DFT results

Ca3IrAl3Si2 (P-62m), (10-10) surface, 5.9 Å film by rev-vdW-DF2 => work function 3.26 eV
ordered MoSe1.6Te0.4 (Cm, #8), two-dimensional (2D) nanosheet, 1 layer by r2SCAN+D3(BJ) => cleavage energy 0.43 J/m2
TiHfTe3 (P2_1/m, #11) by PET-OMat-S (machine-learned potential) => bulk modulus 46 GPa
AuCu3Sn4 (P-3m1) by DFT-PBEsol => density of states within about 0.4 eV of the Fermi level 0.336 states/eV per atom
Bi5SbSe3Te6, two-dimensional (2D) nanosheet by DFT-PBEsol (remark: doubtful) => electron affinity 4.71 eV
HfScTe4 (P2/m, #10), two-dimensional (2D) nanosheet, 2 layers by HSE06+D3(BJ) => density of states within about 0.2 eV of the Fermi level 0.342 states/eV per atom
Al9Ag2Ca3 (C2/m, #12), neutral Ca self-interstitial, 28-atom cell, from the pure elements by PET-OMat-S (machine-learned potential) => formation energy 1.60 eV
RbKMnF6 (F-43m), (110) surface, 8.8 Å film by DFT-PBEsol => ionization energy 7.06 eV
Sc4PAsBi2 (P2/m), neutral Bi-on-P antisite, 32-atom cell by DFT-r2SCAN => mean outward shift of the defect site's first shell of neighbours 0.182 Å, largest shift of a host atom 0.195 Å
Ni5GeSi (P4/mmm, #123), Bi dopant on a Ge site, 1 in 4 by PET-OMAD-S (machine-learned potential) => substitution energy 1.96 eV
Ta2ScYO8 (C2, #5), P dopant on an O site (site 4 of 4), 1 in 16 by AM05 (remark: doubtful: it includes the strain energy of another functional's geometry) => substitution energy 7.34 eV
Ru4WTi3 (R-3m, #166) by DFT-HSE06 => calculated band gap 0.00 eV